HSE06 gives a pair made of a F interstitial and substitutional Ga on the Zr site (F<sub>i</sub>–Ga<sub>Zr</sub>) in monoclinic zirconium oxide (remark: the host may rearrange around F_i(0); F_i can rearrange into a lower defect) a pairing energy (positive = bound) for neutral defects of 2.23 eV.
HSE06 gives a pair made of a Si vacancy defect and substitutional Ti on the Si site (Vac<sub>Si</sub>–Ti<sub>Si</sub>) in 4H-carborundum (remark: Ti_Si–v_Si(0) can rearrange into a lower defect; Ti_Si–v_Si can rearrange into a lower defect; v_Si can rearrange into a lower defect) a pairing energy (positive = bound) for neutral defects of -0.04 eV.
PBE0 predicts that a pair made of a H interstitial and a H interstitial (H<sub>i</sub>–H<sub>i</sub>) in monoclinic hafnium dioxide has a pairing energy (positive = bound) for H<sub>i</sub><sup>+</sup> + H<sub>i</sub><sup>+</sup> -> (H<sub>i</sub>–H<sub>i</sub>)<sup>2+</sup> of -0.15 eV, a pairing energy (positive = bound) for H<sub>i</sub><sup>-</sup> + H<sub>i</sub><sup>+</sup> -> (H<sub>i</sub>–H<sub>i</sub>)<sup>0</sup> of 1.05 eV and a pairing energy (positive = bound) for H<sub>i</sub><sup>-</sup> + H<sub>i</sub><sup>-</sup> -> (H<sub>i</sub>–H<sub>i</sub>)<sup>2-</sup> of -0.09 eV.
HSE06 gives an Al-vacancy complex (Vac<sub>C</sub>–Al<sub>C</sub>) in diamond (carbon) a pairing energy (positive = bound) for Al<sub>C</sub><sup>0</sup> + Vac<sub>C</sub><sup>+</sup> -> (Al<sub>C</sub>–Vac<sub>C</sub>)<sup>+</sup> of 6.97 eV, a pairing energy (positive = bound) for Al<sub>C</sub><sup>0</sup> + Vac<sub>C</sub><sup>0</sup> -> (Al<sub>C</sub>–Vac<sub>C</sub>)<sup>0</sup> of 7.21 eV, a pairing energy (positive = bound) for Al<sub>C</sub><sup>-</sup> + Vac<sub>C</sub><sup>0</sup> -> (Al<sub>C</sub>–Vac<sub>C</sub>)<sup>-</sup> of 6.78 eV and a pairing energy (positive = bound) for Al<sub>C</sub><sup>-</sup> + Vac<sub>C</sub><sup>-</sup> -> (Al<sub>C</sub>–Vac<sub>C</sub>)<sup>2-</sup> of 6.19 eV.
HSE06 predicts that O on P's site next to Si on In's site in zinc-blende InP [F-43m] has a pairing energy (positive = bound) for O<sub>P</sub><sup>+</sup> + Si<sub>In</sub><sup>+</sup> -> (O<sub>P</sub>–Si<sub>In</sub>)<sup>2+</sup> of 0.28 eV and a pairing energy (positive = bound) for O<sub>P</sub><sup>0</sup> + Si<sub>In</sub><sup>+</sup> + e⁻ -> (O<sub>P</sub>–Si<sub>In</sub>)<sup>0</sup> of 1.18 eV.
HSE06 gives Fe on Ga's site next to S on O's site in β-Ga2O3 [C2/m] (remark: Fe_Ga–S_O(+6) may not be converged; the host may rearrange around Fe_Ga–S_O(+6); S_O(+4) may not be converged; the host may rearrange around S_O(+4)) a pairing energy (positive = bound) for Fe<sub>Ga</sub><sup>+</sup> + S<sub>O</sub><sup>4+</sup> + h⁺ -> (Fe<sub>Ga</sub>–S<sub>O</sub>)<sup>6+</sup> of 0.47 eV.
PBE0 predicts that Zn on Al's site next to Zn on Al's site in wurtzite AlN [P63mc] has a pairing energy (positive = bound) for Zn<sub>Al</sub><sup>0</sup> + Zn<sub>Al</sub><sup>+</sup> -> (Zn<sub>Al</sub>–Zn<sub>Al</sub>)<sup>+</sup> of 0.26 eV, a pairing energy (positive = bound) for Zn<sub>Al</sub><sup>0</sup> + Zn<sub>Al</sub><sup>0</sup> -> (Zn<sub>Al</sub>–Zn<sub>Al</sub>)<sup>0</sup> of 0.11 eV, a pairing energy (positive = bound) for Zn<sub>Al</sub><sup>-</sup> + Zn<sub>Al</sub><sup>0</sup> -> (Zn<sub>Al</sub>–Zn<sub>Al</sub>)<sup>-</sup> of 0.28 eV and a pairing energy (positive = bound) for Zn<sub>Al</sub><sup>-</sup> + Zn<sub>Al</sub><sup>-</sup> -> (Zn<sub>Al</sub>–Zn<sub>Al</sub>)<sup>2-</sup> of -0.63 eV.
HSE06 predicts that a pair made of a H interstitial and a Si vacancy defect (H<sub>i</sub>–Vac<sub>Si</sub>) in sinoite (disilicon dinitride oxide) (remark: the host may rearrange around v_Si–H_i(+1); a lower state of v_Si(+1) may be missing; v_Si can rearrange into a lower defect) has a pairing energy (positive = bound) for Fermi energy at the valence band edge of 0.93 eV.